Simulation summary

DFT-r2SCAN run on NaAgZnCdIn2S6 (Pm) finished: mean electron mass = 0.19 electron masses
DFT-HSE06 run on Hf4AuSnN2(11-20) (P-6m2), 4.8 Å film finished: density of states within about 0.2 eV of the Fermi level = 0.498 states/eV per atom
DFT-r2SCAN run on WAlO4 (C2/m) finished: energy of formation = -2.74 eV per atom
DFT-r2SCAN run on Rh3CuGa4 (C2/m), Ir substituting for Rh (IrRh) (12-fold site), 1 in 12 finished: lattice constant a = 5.712 Å, lattice constant b = 5.708 Å, lattice constant c = 7.270 Å, mean distance from the doped site to its 12 nearest neighbours = 2.703 Å, change in volume per atom = 0.163 %
DFT-HSE06 run on Ca2IrPtSn4 (Amm2) finished: density of states within about 0.4 eV of the Fermi level = 0.273 states/eV per atom
DFT-PBEsol run on LaNiFeAl2 (P4/nmm) finished: net moment = 0.13 μB per atom
DFT-PBEsol run on RhPd4 (R-3m), (10-11) surface, 7.1 Å film finished: surface energy = 2.06 J/m²
DFT-r2SCAN run on GaAl2BAs4 (R3m), Si substituting for Ga (SiGa), 1 in 4 finished: lattice constant a = 3.875 Å, lattice constant c = 37.85 Å, mean distance from the doped site to its 4 nearest neighbours = 2.372 Å, change in volume per atom = -0.529 %
N12 run on YFeIrSi2 (I-4m2), (100) surface, 4.0 Å film finished: density of states within about 0.2 eV of the Fermi level = 0.931 states/eV per atom, spin polarisation near the Fermi level = -19.39 %, largest spin moment on one atom = 2.249 μB
r²SCAN+D4 run on InGa3Al4Se8 (P3m1), neutral Ga-on-Se antisite (GaSe) (site 5 of 8), 48-atom cell, from the pure elements finished: defect formation energy = 3.22 eV
HISS run on Sb2Se3(010) (P21/m), 6.0 Å film finished: calculated band gap = 1.67 eV [expt.: bulk Sb2Se3 (Pnma): band gap 1.2 eV (300 K)]
DFT-HSE06 run on Zr6RuIn (R-3) finished: density of states within about 0.4 eV of the Fermi level = 0.747 states/eV per atom
DFT-HSE06 run on CeNiB4 (I4/mmm) (remark: doubtful: it includes the strain energy of another functional's geometry) finished: energy of formation = -0.63 eV per atom
DFT-r2SCAN run on TiNb3C3 (R3m) finished: density of states within about 0.4 eV of the Fermi level = 0.471 states/eV per atom
DFT (LDA) run on TiCoPtAl (I-4m2), Nb substituting for Ti (NbTi), 1 in 8 finished: density of states within about 0.4 eV of the Fermi level = 0.713 states/eV per atom
GW (G0W0@r²SCAN) run on elpasolite-type K2LiFeF6, neutral F self-interstitial (F_i), 30-atom cell finished: calculated gap between filled and empty levels = 2.259 eV
DFT-HSE06 run on CaAg2SiSe4 (I222), (100) surface, 3.5 Å film finished: surface energy = 0.19 J/m²
DFT-r2SCAN run on theta-Al2O3, Cr substituting for Al (CrAl) (6-fold site), 1 in 12 (remark: doubtful: differences from other cells or methods may come from unequal k-meshes, smearings or other settings) finished: largest spin moment on one atom = 2.562 μB
DFT-r2SCAN run on MgZn5S3Te3 (P3m1), As substituting for S (AsS) (site 1 of 3), 1 in 9 finished: lattice constant a = 4.069 Å, lattice constant c = 20.61 Å, mean distance from the doped site to its 4 nearest neighbours = 2.440 Å, change in volume per atom = 0.183 %
DFT-PBEsol run on geikielite (MgTiO3) (R-3), Hf substituting for Mg, 1 in 8 finished: net spin moment of the cell = 1.999 μB, largest spin moment on one atom = 0.232 μB
DFT-PBEsol run on RhAuSn2(10-10) (P-3m1), 10.8 Å film finished: density of states within about 0.2 eV of the Fermi level = 0.490 states/eV per atom
DFT-HSE06 run on NbFePd14 (P4/mmm) finished: density of states within about 0.4 eV of the Fermi level = 0.558 states/eV per atom, spin polarisation near the Fermi level = -28.09 %, largest spin moment on one atom = 3.868 μB
DFT-PBEsol run on Ni2GaGeO6 (R3), In substituting for Ga (InGa), 1 in 4 finished: substitution energy = 1.10 eV
DFT-PBEsol run on MoCuAl2 (Cmmm), neutral N interstitial defect (N_i), 32-atom cell finished: density of states within about 0.4 eV of the Fermi level = 0.379 states/eV per atom